Q: What does SCAN+rVV10 give for the neutral V(C) defect (site 2 of 3) in GeSi5C5Sn in P2, no. 3 (24-atom cell)?
A: The calculated energy gap between occupied and unoccupied states is 0.000 eV.

Q: What does PBEsol give for DyLiSe2 in R-3m, no. 166?
A: The calculated energy gap is 0.00 eV.

Task: estimate the r2SCAN+D3(BJ)-ATM result for a (001) slab of RhTi2 in I4/mmm, no. 139 (14.5 Å film).
Answer: density of states within about 0.2 eV of the Fermi energy 1.097 states/eV per atom

Q: What does r2SCAN give for the As(C) defect (site 2 of 2) in silver dicyanamide (AgC2N3) in Pnma, no. 62 (1 in 16)?
A: The net magnetic moment of the simulation cell (spin only) is 1.001 Bohr magnetons and the largest local spin magnetic moment μ_spin is 0.459 Bohr magnetons.

Task: estimate the PBEsol result for the Cr(Fe) defect in D019 GaFe3 in P6_3/mmc, no. 194 (1 in 18) (remark: doubtful).
Answer: density of states within about 0.4 eV of the Fermi energy 0.834 states/eV per atom, DOS spin polarization near EF -8.81 %, net magnetic moment of the simulation cell (spin only) 32.85 Bohr magnetons and largest local spin magnetic moment μ_spin 2.183 Bohr magnetons

Task: estimate the PBEsol result for a neutral Li interstitial in SrGeN2 in P21/c (32-atom cell).
Answer: net magnetic moment of the simulation cell (spin only) 1 Bohr magnetons and largest local spin magnetic moment μ_spin 0.186 Bohr magnetons

Q: What does r2SCAN-L give for a (100) slab of Ni2CoW in I4/mmm, no. 139 (5.2 Å film)?
A: The WF is 4.72 eV.

Q: What does HSE06+D3(BJ) give for an ultrathin sheet of Sn3NbS8 in C2/m, no. 12 (1 layer) (remark: doubtful: it includes the strain energy of another functional's geometry)?
A: The ΔEf is -0.59 eV atom⁻¹.

Q: What does PBEsol give for a (11-20) slab of InCaCsBr6 in P312, no. 149 (14.4 Å film)?
A: The surface energy is 0.14 J/m2.

Q: What does EV93 give for a (001) slab of Sn4Al in Ccce, no. 68 (13.2 Å film)?
A: The WF is 3.80 eV.

Task: estimate the PBEsol result for a (110) film of Nb5Pd4As4 (about 7 Å thick).
Answer: density of states within about 0.2 eV of the Fermi energy 0.459 states/eV per atom

Q: What does mBEEF give for a (101) slab of C11b PdTi2 (5.9 Å film)?
A: The WF is 3.49 eV.

Q: What does r2SCAN+rVV10 give for a neutral Fe vacancy in Ba3NbFe2O9 in P-3m1 (30-atom cell, from the pure elements)?
A: The formation energy is 5.35 eV.

Q: What does EAM (force field) give for Al2Ag5 in R-3m, no. 166?
A: The compression modulus is 102 GPa.

Task: estimate the PBEsol result for Cd substituting for Nb in rock-salt NbC in Fm-3m (1 in 16).
Answer: substitution energy E_sub 6.02 eV

Task: estimate the PBEsol result for a (100) slab of TaHfSi in P4/nmm, no. 129 (5.7 Å film).
Answer: WF 4.16 eV

Q: What does r2SCAN+D3(BJ) give for the S(I) defect in a sheet of TlCaTeI (1 in 9) (remark: doubtful)?
A: The CBM depth below vacuum is 5.98 eV.

Task: estimate the HSE06 result for a (010) slab of Ga2Ge2O7 in P2_1/c, no. 14 (14.6 Å film).
Answer: surface energy 0.99 J/m2

Task: estimate the r2SCAN+D3(BJ)-ATM+SOC result for the As(S) defect in Sb2SSe2 in R3m, no. 160 (1 in 7) (remark: doubtful: it includes the strain energy of another functional's geometry).
Answer: substitution energy E_sub 0.98 eV

Task: estimate the LAK result for a (10-10) slab of potassium bismuth sulfide (KBiS2) in P-3m1, no. 164 (10.5 Å film).
Answer: CBM depth below vacuum 3.09 eV

Task: estimate the BEEF-vdW result for the Sn(Ga) defect (site 3 of 3) in Ga3ZnY4 in Pmm2, no. 25 (1 in 12) (remark: doubtful: it includes the strain energy of another functional's geometry).
Answer: substitution energy E_sub -0.15 eV

Task: estimate the HSE06 result for ZnRu2Cr in P4/mmm, no. 123.
Answer: compression modulus 239 GPa

Task: estimate the r2SCAN result for the (010) surface of KCaBrI2 in P21/m (6.9 Å film).
Answer: ⟨dNN⟩ 2.976 Å, distance between the top and bottom atomic planes of the slab 7.602 Å and smallest interatomic separation 2.683 Å

Q: What does HSE06 give for a (110) surface slab of BeGeN2 (about 7 Å thick (on the ordered crystal's own axes), with Cd for the outermost Be)?
A: The CBM depth below vacuum is 3.12 eV.

Q: What does PBEsol give for the neutral V(Mo) defect (site 2 of 4) in Mo4C3 in R3m, no. 160 (28-atom cell) (remark: doubtful: the average over energy may be far from the value at the Fermi level itself, and can even change the other way)?
A: The density of states within about 0.4 eV of the Fermi energy is 0.479 states/eV per atom.

Task: estimate the MACE-MPA-0+D3(BJ) (machine-learned potential) result for IrN2 in P21/c (remark: doubtful).
Answer: volume per atom 9.1 Å^3/atom

Task: estimate the LDA result for the neutral V(Ta) defect (site 3 of 3) in MoTa3 in I4/mmm, no. 139 (32-atom cell, Mo-rich) (remark: doubtful: it includes the strain energy of another functional's geometry).
Answer: formation energy 3.12 eV

Q: What does vdW-DF-cx give for the (11-20) surface of AgCu in R-3m (6.9 Å film) (remark: doubtful)?
A: The density of states within about 0.2 eV of the Fermi energy is 0.276 states/eV per atom.

Q: What does r2SCAN-L give for the Re(Ta) defect in A15 AuTa3 in Pm-3n, no. 223 (1 in 24)?
A: The density of states within about 0.4 eV of the Fermi energy is 1.058 states/eV per atom.

Q: What does PBEsol give for a (10-10) slab of InPd4Sc2Y in R-3m, no. 166 (4.0 Å film)?
A: The density of states within about 0.2 eV of the Fermi energy is 0.763 states/eV per atom.

Q: What does SevenNet-l3i5 (machine-learned potential) give for CoIrRu2 in P-6m2, no. 187 (remark: without LO-TO splitting)?
A: The ω_max(Γ) is 299 cm^-1.

Q: What does PBEsol give for a (101) slab of SnInCu in P4_2/mmc, no. 131 (7.3 Å film)?
A: The surface energy is 0.70 J/m2.